First-principles data

Ta$_{4}$Nb$_{3}$ (P6/mmm), -2.4% biaxial strain parallel to (0001); r²SCAN (remark: without LO-TO splitting); top zone-centre optical mode: 350 cm-1
Ti2PdN (R-3m); PET-OMat-S (machine-learned potential); formation energy per atom: -1.18 eV/atom